Computed values

[DFT-r2SCAN] triclinic Ba2LaRuO6 (space group P-1) (remark: not the ground state): a-axis length = 6.026 Å, cell length b = 6.027 Å, lattice parameter c = 6.061 Å
[r²SCAN+rVV10] tetragonal Rh4Co5 (space group I4/mmm), Fe dopant on a Co site (next to 8 Co and 4 Rh), site fraction 1/15: ΔE_sub = -0.13 eV
[rVV10] NbSe2 (space group P63/mmc), Zn substituting for Nb (site 1 of 2), 1 in 12: ΔE_sub = 2.36 eV
[TASK] Sb2SSeTe, neutral vacancy on the Se sublattice in a sheet, 20-atom supercell (remark: doubtful): electron affinity χ = 3.94 eV
[DFT-PBEsol] RhNiAl2, (110) thin film, thickness: approx. 12 Å: electron work function = 4.89 eV
[DFT-r2SCAN] tetragonal Ca3Mg4Sc (space group P4/mmm), (110) slab, 8.0 Å thin film: average DOS within approximately ±0.2 eV of the Fermi level = 1.072 states/eV per atom
[DFT-r2SCAN] tetragonal Mg2Rh5NiB2 (space group P4/mbm): average DOS within approximately ±0.4 eV of the Fermi level = 0.480 states/eV per atom, spin polarization near the Fermi level = -22.31 %, largest single-site spin moment (m_max) = 0.983 μ_B
[MACE-MPA-0 (machine-learned potential)] cubic Fe2AlGe (space group Pm-3m), Ga dopant on a Ge site (site 1 of 2), site fraction 1/8: ΔE_sub = -0.06 eV
[DFT-r2SCAN] tetragonal CePdAl3, (100) slab, 8.5 Å thin film: mean nearest-neighbor separation = 2.609 Å, slab thickness d between the centres of the outermost atoms = 6.709 Å, shortest nearest-neighbor distance = 2.404 Å
[r²SCAN+D3(BJ)-ATM] trigonal Hf2TaSe3Te3 (space group P3m1), neutral Te self-interstitial, 36-atom supercell (remark: doubtful: a reported test of magnetic order or of stability may not show what is said of it): average DOS within approximately ±0.4 eV of the Fermi level = 0.272 states/eV per atom
[DFT-PBEsol] VPtGa (space group I4mm): stiffness matrix element C13 = 169.4 GPa, stiffness matrix element C33 = 252.2 GPa, stiffness matrix element C44 = 98.52 GPa, νH = 0.320, longitudinal sound speed in the polycrystalline material = 5.007 km s⁻¹, transverse wave speed cT in a polycrystalline solid = 2.575 km s⁻¹
[DFT-r2SCAN] tetragonal MoPt5Cu4 (space group P4/mmm), (101) slab, 10.9 Å thin film: electron work function = 4.99 eV
[mBEEF] orthorhombic Mg2Sc2Ti (space group Fmmm): average DOS within approximately ±0.4 eV of the Fermi level = 0.831 states/eV per atom
[r²SCAN+D3(BJ)] trigonal Hf2Se3Te (space group P3m1), neutral vacancy on the Se sublattice (site 4 of 6), 36-atom supercell: average DOS within approximately ±0.4 eV of the Fermi level = 0.319 states/eV per atom
[DFT-PBEsol] hexagonal RbK5AsBi (space group P-6m2): calculated E_gap = 0.00 eV
[r²SCAN+D3(BJ)-ATM] monoclinic Y4AlCl5 (space group C2/m), (010) slab, 3.7 Å thin film: ionisation energy = 3.05 eV
[SevenNet-0 (machine-learned potential)] cubic SrAuP (space group P213), (001) slab, 6.5 Å thin film: surface formation energy = 0.55 J m-2
[DFT-PBEsol] trigonal TlAlMo2O8 (thallium aluminum molybdate) (space group P-3m1), (10-10) slab, 4.8 Å thin film: electron work function = 4.65 eV
[EAM (force field)] tetragonal CoPt5 (space group P4/mmm): bulk modulus = 269 GPa
[DFT-r2SCAN] monoclinic Y3ScAl4O12 (space group Pm): cell volume per atom = 10.0 Å³ per atom
[GFN1-xTB (tight binding)] monoclinic Nb3WS8 (space group Cm), Ta dopant on a Nb site (site 2 of 3), site fraction 1/9: average DOS within approximately ±0.4 eV of the Fermi level = 0.728 states/eV per atom
[DFT-HSE06] orthorhombic Cu2GeS3 (copper germanium sulphide) (space group Imm2), Pb dopant on a Cu site, site fraction 1/10: average DOS within approximately ±0.4 eV of the Fermi level = 0.086 states/eV per atom
[DFT-r2SCAN] tetragonal TiTaNb2Co8 (space group P-4m2), neutral Ta-on-Nb antisite defect, 24-atom supercell: mean radial displacement of the defect's first coordination shell (positive outward) = -0.002 Å, largest host-atom relaxation distance = 0.018 Å
[DFT-PBEsol] monoclinic Al6As5P (space group Cm): Vickers hardness (empirical model) = 6.100 GPa, longitudinal sound speed in the polycrystalline material = 6.066 km s⁻¹, transverse wave speed cT in a polycrystalline solid = 3.401 km s⁻¹, ΘD (elastic) = 399.3 K
[OFR2] monoclinic Fe2Ir5Ni2 (space group C2/m) (remark: not the ground state): net spin moment = 0.77 μB/atom
[DFT (LDA)] NaSr3Sb2H (space group Immm), (010) surface, 12.2 Å film (remark: doubtful: it includes the strain energy of another functional's geometry): surface formation energy = 0.79 J m-2
[DFT-PBEsol] monoclinic Mg2CdZn5O8 (space group Pm): me* = 0.16 m_0
[DFT-r2SCAN] orthorhombic Zr2TeSe (space group Amm2): avg. distance from Se to its 6 NNs = 2.794 Å
[DFT-r2SCAN] orthorhombic MgScTiS4 (space group Imma), Sn dopant on a Ti site, site fraction 1/4: ΔE_sub = 2.88 eV
[DFT-r2SCAN] monoclinic Y2Sc2BBr5 (space group C2/m), neutral Y-on-Sc antisite defect, 30-atom supercell: average DOS within approximately ±0.4 eV of the Fermi level = 0.379 states/eV per atom
[MACE-MPA-0 (machine-learned potential)] cubic Ta6CrGa (space group Pm-3): enthalpy of formation = -0.02 eV atom⁻¹
[DFT-HSE06] orthorhombic LaY3Te4 (space group Cmmm), neutral vacancy on the Y sublattice (site 1 of 2), vs. pure elements, 48 atoms/cell (remark: doubtful: it includes the strain energy of another functional's geometry): formation enthalpy = 0.52 eV